DD-PBE0 on HSE06 geometries run on sapphire (aluminum(III) oxide), osmium replacing aluminum, charge +1, spin 1, about C1 symmetry, nucleus: O with 3 Al at 1.85 to 2.00 Å and 1 Os at 1.99 Å, 1.99 Å from the atom with the most spin (remark: not fully relaxed; the sign means little, as η is near 1) finished: ¹⁷O quadrupole coupling constant = 3.95 MHz
rev-vdW-DF2 run on 4-atom Au cluster on the β-Si3N4(10-10) surface terminated by 4.5 NH2 and 4.5 NH per nm², most stable cluster geometry obtained, surface reaction not included (remark: the same calculation in r2SCAN+rVV10 missed its lab check; may include a change of the surface itself) finished: energy per atom to break the cluster up completely into isolated adatoms on the surface = 1.33 eV, E_detach (one atom to an isolated adatom) = 2.03 eV, energy per atom above the bulk-metal reference = 0.87 eV, binding energy per atom relative to free atoms (positive = bound) = 2.50 eV, fragmentation energy into adsorbed clusters of 2 and 2 atoms = 0.16 eV
r²SCAN+rVV10 run on substrate-free ultrathin film of anatase-type TiO2 (parent space group I41/amd, (100) orientation, 8 cation layers), p(2×1), both faces with 2 O replaced by 2 Cl apiece, per 72 Å² cell (remark: not checked against measurements) finished: average bond length in cation layer 1 from the surface (averaged over both surfaces) = 1.992 Å, average bond length in cation layer 2 from the surface (averaged over both surfaces) = 1.946 Å, average bond length in cation layer 3 from the surface (averaged over both surfaces) = 1.942 Å, average bond length in cation layer 4 from the surface (averaged over both surfaces) = 1.944 Å
harmonic transition-state theory on rev-vdW-DF2 run on the reaction HCOOH* → CHOH* + O* on Ru(0001) precovered with 1.3 (Cp) per nm², 1.59 nm² cell (remark: this method missed its lab check on clean surfaces' barriers; an adsorbed state may be short-lived) finished: log10 of the reverse rate coefficient in s⁻¹ per surface site at 300 °C, for unit coverages of the reacting species = 1.0
hybrid DFT (HSE06) run on B_Si–H complex near the SiO2/Si(001) interface (model 2), 2.8 Å on the silicon side of interface no. 1 (remark: one site in one model; this method missed its lab check) finished: 0/-1 trap level above the silicon valence band edge = 0.98 eV
DD-r²SCAN run on m-hafnium(IV) oxide, copper interstitial complexed with tin replacing hafnium, lowest-energy configuration for each charge state (remark: not checked against measurements) finished: lowest principal value of the elastic dipole tensor for q = -1, EF = E_VBM (positive = expansive) = 21.0 eV, intermediate principal value of the elastic dipole tensor (positive = expansive) for charge state -1, Fermi level at the VBM = 27.9 eV, maximum principal elastic dipole, charge -1, EF − E_VBM = 0 (positive for expansion) = 29.5 eV
PBEsol ΔSCF on r²SCAN+rVV10 geometries run on bare Al(111) slab, C atom (bonded to F and 2 C; one of 2 alike) of intact adsorbed hexafluorobutadiene, surface coverage 0.91 nm⁻² (remark: its lab check passed, but had no case like this; at best metastable, as a reacted form is lower) finished: EB(C 1s) (EF = 0, calibrated to one experimental line) = 286.34 eV
DFT (r2SCAN) run on zinc-blende InP in F-43m, Si on In's site next to interstitial H, charge 0, C3v symmetry, local vibrational mode: the 6th highest of 7, mostly of atoms other than the defect's H and Si, degenerate, in a phonon gap finished: kinetic energy fraction of the mode localised on the largest contributor of the 3 P neighbours at 2.31 Å from the defect Si = 0.40, 2nd highest kinetic energy distribution (KED) fraction among the 3 phosphorus atoms 2.31 Å from the defect's silicon = 0.20, fraction of the mode's kinetic energy on a nearby P atom = 0.06, squared amplitude of the normalised mass-weighted eigenvector on a P atom 2.31 Å from the defect Si, 3rd largest of 3 such values = 0.05
LAK on r²SCAN geometries run on amorphous indium gallium oxide with an atomic In:Ga ratio of 1:2, O atom (bonded to 1 In and 2 Ga at 1.88 to 2.06 Å), melt-quench model no. 8, without defects (remark: such values missed their lab check; a learned potential made the glass) finished: ¹⁷O C_Q = 5.49 MHz
DFT (r2SCAN) run on O vacancy near the amorphous La2O3/amorphous SiO2 interface, distance to interface 1 = 3.3 Å, in a-SiO2, Si coordination number 2 (remark: one site in one model; a metastable level in HSE06; not converged with the cell's size; the same calculation in HSE06 missed its lab check) finished: ε(-1/-2) − E_VBM, a-La2O3 = 2.79 eV
hybrid DFT (HSE06) run on In3AlAs4 in #215, silver replacing indium, ordered alloy (remark: spin-orbit coupling matters here, and is left out; may be too deep; less sure for a partly filled d or f shell; a charge may not be stable) finished: (2-/1-) double acceptor level above the valence band = 0.76 eV, (2-/1-) double acceptor level below the conduction band = 0.28 eV
transition-state theory with Eckart tunneling on PBE0-D3(BJ)//ωB97X-D3(BJ) run on protolytic elimination of HBr from SiBr3Cl + HCl to form SiBr2Cl2 in the gas phase (remark: the same calculation in ωB97M-V missed its lab check on rates) finished: log10 of the high-pressure-limit rate constant (cm³ molecule⁻¹ s⁻¹) at 100 °C = -34.2, log10 of the high-pressure-limit rate constant (cm³ molecule⁻¹ s⁻¹) at 200 °C = -29.7, log10 of the high-pressure-limit rate constant (cm³ molecule⁻¹ s⁻¹) at 300 °C = -26.8, log10 of the high-pressure-limit rate constant (cm³ molecule⁻¹ s⁻¹) at 400 °C = -24.7
r²SCAN + T-matrix and Boltzmann transport run on magnesium monoxide (MgO) in #225, palladium replacing magnesium, defect conc. 1E20/cm³, zero charge, 2 unpaired e⁻, temp. 300 K, relaxation-time approx. (remark: this method missed its lab check; leaves out scattering by the defect's spin or reorientation) finished: phonon frequency at 50% cumulative lattice thermal conductivity = 6.8 THz, MFP at the 50% point of the phonon thermal conductivity accumulation function = 23 nm
DFT (r2SCAN) run on low quartz (silicon(IV) oxide), magnesium replacing silicon complexed with fluorine replacing oxygen, total magnetic moment 0 μB for q = +1 and 1 μB for q = 0 (remark: it has rearranged away from the named sites; the spin is unsure; one vibration describes it poorly; one charge would lose its carrier to a band; from an extrapolated curve; such values missed their lab check) finished: Huang–Rhys factor on the q = +1 potential energy surface, starting from the q = 0 structure = 20
r²SCAN-D4//ωB97X-D3(BJ) run on oxidative addition [Ir(Me-amd)(CO)] + CH3OH → [IrH(Me-amd)(CH3O)(CO)] in the gas phase, Me-amd: N,N'-dimethylacetamidinate (remark: the same calculation in ωB97M-V missed its lab check on transition metals' reaction enthalpies) finished: H(products) − H(reactants) at 298 K = -152.3 kJ/mol
r²SCAN ΔSCF run on orthorhombic Hf0.5Zr0.5O2 slab between the (111) surfaces of two TiN electrodes, with a further 5.6 O atoms per square nanometre, O atom (bonded to 2 Ti at 2.22 to 2.26 Å, 2 Hf at 2.26 Å and 1 La at 2.44 Å; bonded to the added La; 1.6 Å into the orthorhombic Hf0.5Zr0.5O2 from the electrode's outer plane that the polarization points towards) at La on Ti's site (0.3 Å outside the electrode's outer plane that the polarization points towards) in a stack (remark: atoms' shifts narrowly missed their lab check; one small model of the interface; the oxide has a head-to-head domain wall; the shift's zero is unsure by a few tenths of an eV) finished: ΔBE O 1s vs. the mean reference line at 3 to 5.5 Å from the metal in pristine o-Hf0.5Zr0.5O2 = -0.70 eV
DD-PBE0 on HSE06 geometries run on BN in F-43m, C on B's site next to S on N's site, charge +1, spin 1/2, about C3v symmetry, nucleus: C with 3 N at 1.46 Å and 1 S at 1.99 Å, part of the defect and with the most spin finished: ¹³C Fermi contact term a = 111 MHz, ¹³C anisotropic hyperfine parameter b (A∥ = a + 2b) = 65.4 MHz, N↑ − N↓ in the atom's Voronoi cell = 0.486 electrons
G0W0@ωB97X-D3(BJ)//ωB97X-D3(BJ) run on gaseous TiCl4(NH3), name: amminetetrachlorotitanium (remark: not checked against measurements) finished: negative of the energy of occupied level 7 relative to vacuum, counted from the highest, degenerate levels grouped = 13.0 eV, negative of the energy of occupied level 8 relative to vacuum, counted from the highest, degenerate levels grouped = 13.3 eV, negative of the energy of occupied level 9 relative to vacuum, counted from the highest, degenerate levels grouped = 14.5 eV, negative of the energy of occupied level 10 relative to vacuum, counted from the highest, degenerate levels grouped = 18.5 eV, negative of the energy of occupied level 11 relative to vacuum, counted from the highest, degenerate levels grouped = 24.5 eV, negative of the energy of occupied level 12 relative to vacuum, counted from the highest, degenerate levels grouped = 25.0 eV
RPBE//r²SCAN+rVV10 run on F-covered Rh(111) at a coverage of 24.1 F atoms/nm², starting from the clean surface, removal of one surface atom as RhF(g), 0.75 nm² surface cell (remark: not checked against measurements; a rebuilt layer, which a real surface needn't reach; an upper bound; its electronic state is in doubt; r2SCAN+rVV10's magnetism here may be an artefact) finished: energy required for removal at the least strongly held site found, any ligands being taken from the surface = 4.83 eV
r²SCAN + harmonic transition-state theory run on O vacancy near the interface of Al2O3 on cation-terminated In0.5Ga0.5As(001), 5.8 Å into the amorphous Al2O3 from interface 1, the upper cation-terminated (001) face of In0.5Ga0.5As against Al2O3, total charge 0, reaction: the O vacancy + H2 → 2 H on its cations (remark: one path at one site in one model; the H2 is bound to the site; only H's modes are counted, with one too many at the saddle; no tunnelling; not checked against measurements) finished: hydrogen-to-deuterium isotope effect on the backward reaction rate at 125 °C = 1.3, hydrogen-to-deuterium isotope effect on the backward reaction rate at 400 °C = 1.1
LAK on r²SCAN geometries run on a-In–Ga–Zn–O with cation ratio In:Ga:Zn = 10:1:1, In atom (bonded to 5 O at 2.06 to 2.30 Å), melt-quench model no. 6, without defects (remark: such values missed their lab check, which had only other elements; a learned potential made the glass) finished: nuclear quadrupole interaction constant C_Q(¹¹⁵In) = -187 MHz
rev-vdW-DF2 run on reaction MoCp(CO)2(NO)* → MoCp(CO)2* + NO* on Mo(321) precovered with 1.8 (Cp) per nm², surface cell area 1.67 nm² (remark: this method missed its lab check on clean surfaces' barriers; the saddle has no imaginary mode on a rigid slab) finished: transition-state level on the energy profile, with the gas-phase reactant as zero = -4.60 eV
r²SCAN+rVV10//rev-vdW-DF2 run on AlH2(dmap)* → AlH2* + dmap* over the Al-terminated NiAl(100) slab, dmap: 1-dimethylamino-2-propoxide (remark: the same calculation in rev-vdW-DF2 missed its lab check; only an estimate, as no saddle converged) finished: activation energy (Ea) relative to the adsorbed reactant state = 1.98 eV, transition-state level on the energy profile, with the gas-phase reactant as zero = -1.69 eV
harmonic transition-state theory on r²SCAN+rVV10//rev-vdW-DF2 run on reaction Sc(Me-amd)3* → Sc(Me-amd)2* + Me-amd* on Al/Sc-terminated Al3Sc(111) precovered with 2.5 CH3CH(CH2)CH3 per nm², 2.03 nm² cell, Me-amd: N,N'-dimethylacetamidinate (remark: the same calculation in rev-vdW-DF2 missed its lab check on clean surfaces' barriers; may be too fast, as any rise to the separated fragments isn't counted) finished: log10 k_fwd (s⁻¹) at 200 °C = 0.0, log10 k_fwd (s⁻¹) at 300 °C = 2.3, log10 k_fwd (s⁻¹) at 400 °C = 4.0, common logarithm of the reaction probability per surface collision from the gas phase at 300 °C, layer blocking not included = -4.8
PBEsol on rescaled r²SCAN geometries run on niobium monophosphide (NbP) in #109, free-standing (100) slab, 0.67 nm thick,, 4 atomic layers thick, top surface covered by an ordered chlorine overlayer at 2.6 atoms nm⁻², T = 300 K, current ∥ [001] (remark: not checked against measurements) finished: ballistic conductance per width G/W at -0.2 eV relative to the Fermi level = 1.01 G₀/nm, ballistic conductance per width G/W at -0.1 eV relative to the Fermi level = 1.71 G₀/nm, ballistic conductance per width G/W at +0.1 eV relative to the Fermi level = 1.94 G₀/nm, ballistic conductance per width G/W at +0.2 eV relative to the Fermi level = 1.83 G₀/nm
DFT (r2SCAN) run on rutile germanium(IV) oxide in #136, gadolinium replacing germanium finished: gadolinium Bader net charge at a total defect charge of -1 = 2.19 e
DFT (LDA) run on parallel bilayer GaS sliding from the AbbA BccB to the AbbA CaaC configuration, out-of-plane pressure of 4 GPa, stacking labeled bottom to top, anions in uppercase (remark: not checked against measurements) finished: shear-type domain boundary energy (Frenkel-Kontorova) = 1.311 eV/nm, tensile DW energy (FK model) = 2.126 eV/nm, tensile domain wall thickness in the FK model = 3.79 nm
r²SCAN+rVV10 run on cristobalite-like germanium(IV) selenide in #122, cobalt replacing germanium (remark: this charge state isn't settled) finished: nearest-neighbour distance dNN of Co (neighbour: Se), charge +1 = 2.20 Å, off-center distance of the Co dopant, charge state +1 = 0.02 Å, nearest-neighbour distance dNN of Co (neighbour: Se), charge 0 = 2.26 Å, off-center distance of the Co dopant, charge state 0 = 0.04 Å, nearest-neighbour distance dNN of Co (neighbour: Se), charge -1 = 2.32 Å, off-center distance of the Co dopant, charge state -1 = 0.01 Å
DD-PBE0 on HSE06 geometries run on wurtzite aluminium nitride in #186, calcium replacing aluminum, charge +1, spin 1, about Cs symmetry, nucleus: Al with 4 N at 1.85 to 1.91 Å, 1.91 Å from the atom with the most spin, mean of 2 alike finished: quadrupole coupling constant CQ(²⁷Al) = 6.46 MHz, N↑ − N↓ in the atom's Voronoi cell = -0.005 electrons
r²SCAN+rVV10 with PBEsol's Born charges and ε∞ run on perovskite SrHfO3 with 1 In for Hf and 1 F for O in 8 formula units, lowest arrangement found, stress-free, space group P1, pseudocubic axes a ≤ b ≤ c, single domain at 0 K and fixed strain (remark: not checked against measurements) finished: dielectric constant along c between fields of ±1 MV/cm = 26.2, dielectric polarization induced by a c-axis bias of 1 MV/cm of the stiffer polarity = 2.23 μC/cm2, stored energy density at 1 MV/cm along c (stiffer field polarity) = 1.10 J/cm³, change in c-axis polarization on applying 1 MV/cm along c with the softer polarity = 2.24 μC/cm2, stored energy density W at E = 1 MV/cm (E ∥ c, softer sense) = 1.11 J/cm³
DFT (r2SCAN) run on zinc-blende ZnSe, hydrogen interstitial complexed with a vacant selenium site, charge state -1 (remark: the vacancy's electrons may be shared out unevenly) finished: average net Bader charge of 2 zinc atoms at a distance of 1.9 Å from the defect centre = 0.81 e, average net Bader charge of 2 zinc atoms at a distance of 2.5 Å from the defect centre = 0.46 e, average net Bader charge of 4 selenium atoms at a distance of 3.6 Å from the defect centre = -0.80 e, average net Bader charge of 4 selenium atoms at a distance of 3.8 Å from the defect centre = -0.81 e, average net Bader charge of 2 zinc atoms at a distance of 4.2 Å from the defect centre = 0.79 e, average net Bader charge of 4 selenium atoms at a distance of 4.5 Å from the defect centre = -0.81 e
HISS run on V_Al near the SiO2/Al0.25Ga0.75N interface on the polar faces of Al0.25Ga0.75N, 3.9 Å into the Al0.25Ga0.75N from interface 2 (N-face (000-1) Al0.25Ga0.75N against SiO2), site bonded to 4 N (remark: one site in one model; a metastable level in HSE06; not converged with the cell's size; the same calculation in HSE06 missed its lab check) finished: ε(-1/-2) − E_VBM, Al0.25Ga0.75N = 2.10 eV